DFT results

We ran r²SCAN on decohesion at a (111) layer of selenium atoms substituting for copper in copper (#225) (1 Se per 4 primitive in-plane unit cells (planar density 4.52 × 10¹⁴ cm⁻²), electrically neutral cell, fracture plane between layers initially 2.06 Å apart) and found that its decohesion energy without relaxation at a separation of 0.25 Å beyond the equilibrium interplanar spacing is 0.167 J m⁻², its decohesion energy without relaxation at a separation of 0.45 Å beyond the equilibrium interplanar spacing is 0.436 J m⁻², its decohesion energy without relaxation at a separation of 0.65 Å beyond the equilibrium interplanar spacing is 0.714 J m⁻², its decohesion energy without relaxation at a separation of 0.9 Å beyond the equilibrium interplanar spacing is 1.024 J m⁻², its decohesion energy without relaxation at a separation of 1.4 Å beyond the equilibrium interplanar spacing is 1.462 J m⁻² and its decohesion energy without relaxation at a separation of 2.2 Å beyond the equilibrium interplanar spacing is 1.802 J m⁻².